{"compound": "dissociative electron attachment to gas-phase MoH producing Mo⁻ and H", "method": "ωB97M-V//ωB97X-D3(BJ)", "remark": "not checked against measurements", "thermochemical threshold Eth(0 K) [eV]": 1.75}
{"compound": "the gas-phase dissociative ionization e⁻ + CFClBrI → CFClI⁺ + Br + 2 e⁻", "method": "CCSD(T)//ωB97X-D3(BJ)", "thermochemical threshold Eth(0 K) [eV]": 10.35}
{"compound": "the gas-phase dissociative electron attachment e⁻ + PdI2 → PdI⁻ + I", "method": "CCSD(T)//ωB97X-D3(BJ)", "remark": "not checked against measurements", "thermochemical threshold Eth(0 K) [eV]": -0.60}
{"compound": "gas-phase dissociative ionization e⁻ + WOF4(OMe2) → WF4(OMe2) + O⁺ + 2 e⁻", "method": "r2SCAN-D4//ωB97X-D3(BJ)", "remark": "not checked against measurements", "thermochemical threshold Eth(0 K) [eV]": 21.54}